LiNbO3-type LiTaO3, Er substitutional on Li (ErLi) / DFT-r2SCAN / distance from the Er atom to its nearest neighbour, O (charge +2): 2.14 Å / displacement of the Er atom from the lattice site (charge +2): 0.27 Å